First-principles data

| compound | space group | method | remark | result |
|---|---|---|---|---|
| BaCoOS | Cmcm | r2SCAN | - | C11 126 GPa; C12 60.9 GPa; C13 22.6 GPa; C22 103 GPa; C23 32.1 GPa; C33 151 GPa |
| KBaVO4 | Pnma | r2SCAN | elastically unstable | C11 90.6 GPa; C12 33.6 GPa; C13 38.2 GPa; C22 82.2 GPa; C23 32.3 GPa; C33 92.3 GPa |
| zinc hexafluoroarsenate | P-1 | r2SCAN+rVV10 | - | C44 20.0 GPa; C55 19.0 GPa; C66 19.5 GPa; C14 -4.3 GPa; C15 -2.1 GPa; C16 -1.4 GPa |
| Cu5Mn2O10 | P-1 | r2SCAN+U | - | C24 0.8 GPa; C25 11.2 GPa; C26 15.8 GPa; C34 -8.8 GPa; C35 28.9 GPa; C36 8.3 GPa |
| VMoN2 | P63/mmc | r2SCAN | - | C11 539 GPa; C12 147 GPa; C13 153 GPa; C33 713 GPa; C44 222 GPa |
| CuCoSnS4 | Imma | r2SCAN | - | C11 171 GPa; C12 45.0 GPa; C13 68.5 GPa; C22 169 GPa; C23 71.0 GPa; C33 154 GPa |
| Y2SiO5 | P21/c | r2SCAN | - | C44 66.3 GPa; C55 58.0 GPa; C66 73.4 GPa; C15 -10.4 GPa; C25 8.5 GPa; C35 -14.3 GPa |
| Sr2SeS | P4/nmm | r2SCAN+rVV10 | - | C11 91.7 GPa; C12 41.8 GPa; C13 16.4 GPa; C33 118 GPa; C44 24.9 GPa; C66 50.6 GPa |
| CuU3O10 | P-1 | r2SCAN | - | C11 133 GPa; C12 77.1 GPa; C13 74.8 GPa; C22 146 GPa; C23 95.0 GPa; C33 183 GPa |
| ScAu2Zn2 | P2_1/m | r2SCAN | elastically unstable | C44 36.6 GPa; C55 34.1 GPa; C66 -0.8 GPa; C15 2.3 GPa; C25 -2.4 GPa; C35 1.8 GPa |
| BiAsSe3 | P2_1/m | r2SCAN+rVV10 | elastically unstable | C44 -9.5 GPa; C55 6.2 GPa; C66 3.6 GPa; C15 -5.2 GPa; C25 -3.1 GPa; C35 4.6 GPa |
| Sr2CrPt3As4 | P-4m2 | r2SCAN | - | C11 149 GPa; C12 64.0 GPa; C13 81.1 GPa; C33 160 GPa; C44 44.4 GPa; C66 32.8 GPa |
| manganic oxide | R-3 | r2SCAN+U | - | C11 313 GPa; C12 134 GPa; C13 113 GPa; C33 254 GPa; C44 55.0 GPa; C14 9.2 GPa |
| Mg5Al | P1 | r2SCAN | - | C24 -4.9 GPa; C25 0.0 GPa; C26 0.1 GPa; C34 3.0 GPa; C35 -0.5 GPa; C36 -0.2 GPa |
| Ti5NbGa4 | P4/mmm | r2SCAN | elastically unstable | C11 121 GPa; C12 153 GPa; C13 89.5 GPa; C33 190 GPa; C44 74.6 GPa; C66 92.3 GPa |
| CrTa2O5N | P1 | r2SCAN+U | - | C45 -1.0 GPa; C46 0.2 GPa; C56 -1.0 GPa |
| Zn2ZrF8 | C2/m | r2SCAN | - | C46 2.3 GPa |
| Ba2SrCu3F14 | C2/c | r2SCAN | - | C46 -1.0 GPa |
| Mg2Ag3 | Fdd2 | r2SCAN | - | C44 38.8 GPa; C55 30.6 GPa; C66 14.0 GPa |
| KCeF4 | Pnma | r2SCAN+U | - | C44 22.2 GPa; C55 29.6 GPa; C66 33.3 GPa |
| C28H28N4O2S2 | P-1 | r2SCAN+rVV10 | - | C45 -3.6 GPa; C46 0.1 GPa; C56 -0.1 GPa |
| HgZnSe2 | Pmn2_1 | r2SCAN+rVV10 | - | C11 83.3 GPa; C12 51.1 GPa; C13 37.6 GPa; C22 90.7 GPa; C23 38.7 GPa; C33 99.1 GPa |
| B2 IrGa | - | r2SCAN | - | C11 338 GPa; C12 200 GPa; C44 69.3 GPa |
| CaSiO3 | C2/c | r2SCAN | - | C46 -2.2 GPa |
| AlAsS4 | I222 | r2SCAN+rVV10 | - | C44 10.1 GPa; C55 6.0 GPa; C66 0.9 GPa |
| SnMoO4 | I41md | r2SCAN | - | C11 451 GPa; C12 33.1 GPa; C13 170 GPa; C33 446 GPa; C44 102 GPa; C66 37.3 GPa |
| TmPd2Si2 | I4/mmm | r2SCAN | - | C11 210 GPa; C12 82.8 GPa; C13 128 GPa; C33 236 GPa; C44 67.2 GPa; C66 45.2 GPa |
| Ni2Pt2Cu3 | C2/m | r2SCAN | - | C11 307 GPa; C12 171 GPa; C13 140 GPa; C22 255 GPa; C23 172 GPa; C33 290 GPa |
| Co2AuZn3 | Cmmm | r2SCAN | - | C11 189 GPa; C12 116 GPa; C13 132 GPa; C22 192 GPa; C23 118 GPa; C33 180 GPa |
| Sc3RhN | Cmcm | r2SCAN | elastically unstable | C11 219 GPa; C12 79.2 GPa; C13 79.2 GPa; C22 221 GPa; C23 94.2 GPa; C33 222 GPa |
| C12H8Cl2N4Ni | P21/c | r2SCAN+rVV10 | - | C11 35.9 GPa; C12 5.5 GPa; C13 9.9 GPa; C22 14.1 GPa; C23 11.1 GPa; C33 30.4 GPa |
| BaMgF6 | C2/m | r2SCAN | - | C44 8.8 GPa; C55 48.2 GPa; C66 8.8 GPa; C15 -8.4 GPa; C25 -1.5 GPa; C35 -12.5 GPa |